DFT results

Formula, Space group, Functional, Remark, Result
MoIrCuAl3, P2/m, r²SCAN, -, DOS near EF (about ±0.2 eV) 0.534 states/eV per atom; orientationally averaged unscreened plasma frequency 4.154 eV; direction-averaged ρλ 14.90 10⁻¹⁶ Ω m²
orthorhombic intermetallic La2YSc, Pmmm, PBEsol, doubtful: it relaxed to a cell whose proportions differ from the given one's by over 8%; without LO-TO splitting, maximum zone-center phonon frequency (no LO-TO splitting) 161 cm⁻¹
cubic intermetallic MgZrMn4, F-43m, r²SCAN, without LO-TO splitting, maximum zone-center phonon frequency (no LO-TO splitting) 315 cm⁻¹
monoclinic Cl4 Fr2 I1 Na3, Cm, r²SCAN, -, average volume per atom 34.3 A^3/atom